Calculated properties

NaScSSe (R3m) | PBEsol | V/N 21.0 A^3/atom
tetragonal MnRhCoAl (P$\bar{4}$2m) | r²SCAN | V/N 12.7 A^3/atom
tetragonal YCo$_2$As$_2$ (I4/mmm) | SevenNet-l3i5 (machine-learned potential) | V/N 16.1 A^3/atom
monoclinic Ag$_3$Al$_5$ (Cm), -2% (001) biaxial strain | EAM (force field) | V/N 16.4 A^3/atom
NbPt6Ga (P4/mmm) | WC | V/N 15.3 A^3/atom
orthorhombic NaIn$_2$Br$_3$ (Immm), Imm2-type ordering | HSE06 | V/N 34.0 A^3/atom
tetragonal NbPdNO (P4/nmm) | PBEsol | V/N 10.6 A^3/atom
trigonal Si$_5$Ge$_6$C (P3m1), -1.5% [0001] uniaxial strain | PET-OMat-S (machine-learned potential) | V/N 20.2 A^3/atom